Calculated properties

[revTPSS] AlSiP3(001) surface (space group Pnma), 12.1 Å thick: calculated band gap = 0.57 eV